Calculated properties

Crystal; Case; Method; Remark; Result
(2×1)-reconstructed Si(100) carrying one Cl on every dimer atom; "etch step (*Si)2SnCl2 + Cl(g) → (*Si)SnCl3 + *Si• (Cl• breaking the Sn-Si back bond, from the Sn side; once the site has reacted with 1 Cl2; Sn in place of the reacting Si atom), 1.18 nm² cell"; RPBE//r²SCAN+rVV10; "not checked against measurements; includes the strain of a crowded layer; without the halogen atom's spin-orbit coupling"; "adsorption energy before reaction (negative if bound) -0.22 eV; reaction energy (from the separated reactants to the product) -1.11 eV"
OH-terminated amorphous SiO2 (4.1 OH nm⁻²); "etch step (*O)2SiF2 + H(g) → (*O)SiF2• + *OH (H• breaking the Si-O back bond, from the O side; once the site has reacted with 1 HF), at a site with one Si that starts bonded to F at 1.57, F at 1.58, O at 1.60 and O at 1.61 Å, whose 1.61 Å bond breaks, 1.45 nm² cell"; r²SCAN+rVV10; "not checked against measurements; one patch of a glass that a learned potential made; one site of one small amorphous model; the surface is metastable, as it has a lower form"; adsorption energy before reaction (negative if bound) -0.11 eV
F/NH-terminated β-Si3N4(0001) (6.0 F/nm², 6.0 NH/nm²); etch step (*N)2(*NH)SiF + HCl(g) → (*N)(*NH)SiClF + *NH (HCl breaking the Si-N back bond (to *N)), 1.50 nm² cell; r²SCAN+rVV10; not checked against measurements; "adsorption energy before reaction (negative if bound) -0.27 eV; reaction energy (from the separated reactants to the product) 1.35 eV; reaction energy (from the separated reactants to the product, at the best site found) 0.52 eV"
Si0.5Ge0.5(100)-(2×1):H (one H per dimer atom); etch step (*Ge)2(*GeH)SiH + HCl(g) → (*Ge)(*GeH)SiHCl + *GeH (HCl breaking the Si-Ge back bond), at the Si that starts bonded to H at 1.49, Ge at 2.38, Ge at 2.39 and Ge at 2.45 Å, whose 2.38 Å bond breaks, 1.22 nm² cell; rev-vdW-DF2//r²SCAN+rVV10; "not checked against measurements; one random arrangement of the alloy"; "adsorption energy before reaction (negative if bound) -0.20 eV; reaction energy (from the separated reactants to the product) 0.00 eV; reaction energy (from the separated reactants to the product, at the best site found) -0.18 eV"
H-terminated Ge(111) (one H per surface Ge atom); etch step (*Ge)GeH2Cl + HF(g) → *GeH + GeH2ClF(g) (HF breaking the last Ge-Ge back bond), 1.25 nm² cell; RPBE//r²SCAN+rVV10; not checked against measurements; "adsorption energy before reaction (negative if bound) -0.10 eV; reaction energy (from the separated reactants to the separated products) -0.20 eV; reaction energy (from the separated reactants to the adsorbed products, before desorption) -0.08 eV; desorption energy of the gaseous product -0.12 eV"